Simulation summary

Task: estimate the r2SCAN, of the electrons alone, at long wavelengths result for LuOF (R-3m).
Answer: birefringence magnitude 0.146 and optical index n 1.752

Task: estimate the r2SCAN+rVV10 result for Sr3O2I2 (C2/m).
Answer: formation enthalpy -2.55 eV per atom

Q: What does DFT-r2SCAN give for Ti2Si2SbTe (P4mm)?
A: The theoretical density is 6.12 g cm⁻³, the energy above the lowest-energy combination of other phases is 62 meV atom⁻¹, the atomization energy per atom is 4.47 eV per atom and the electronic density of states at the Fermi level N(EF) is 0.35 per eV per atom.

Task: estimate the DFT-r2SCAN result for Tl4MoO5 (I4).
Answer: V/N 18.6 Å³/atom

Task: estimate the phonons alone in r2SCAN, at 300 K result for LaCoNiAl5 (Imm2).
Answer: electronic mean free path ℓ at T = 300 K calculated with r²SCAN 11.1 nm

Task: estimate the DFT-r2SCAN result for Ca13Mg8Te7O42 (Cm).
Answer: computed electronic band gap 3.82 eV

Q: What does r2SCAN+rVV10 give for Tl2SrCl4 (I4/mmm)?
A: The theoretical density is 5.37 g cm⁻³, the energy above the lowest-energy combination of other phases is 42 meV atom⁻¹ and the atomization energy per atom is 3.61 eV per atom.

Task: estimate the DFT-r2SCAN result for Ba4Ti3GeO12 (R3m) (remark: without LO-TO splitting).
Answer: ω_max(Γ) 747 cm-1